tetragonal ScBN2 [P4/mmm] / PBEsol / ρ 3.812 g/cm³ / mean nearest-neighbour distance 2.086 Å / lattice parameter a 2.951 Å / c-axis lattice parameter 4.191 Å / average distance from the B site to its 6 nearest neighbors 2.089 Å
orthorhombic HfWSi4 [Amm2] / PBE / ρ 8.626 g/cm³ / mean nearest-neighbour distance 2.599 Å / lattice parameter a 3.955 Å / cell length b 3.449 Å / c-axis lattice parameter 13.40 Å / average distance from the Hf site to its 10 nearest neighbors 2.783 Å
trigonal ordered ZnSe0.5S0.5 [P3m1], P3m1 ordered phase, 12% dissimilar pairs / PBEsol / ρ 4.825 g/cm³ / mean nearest-neighbour distance 2.365 Å / lattice parameter a 3.885 Å / c-axis lattice parameter 25.47 Å
tetragonal ZrIn8 [I4/mmm] / PBE / ρ 7.314 g/cm³ / mean nearest-neighbour distance 3.218 Å / lattice parameter a 10.19 Å / c-axis lattice parameter 4.415 Å / average distance from the In site to its 12 nearest neighbors 3.315 Å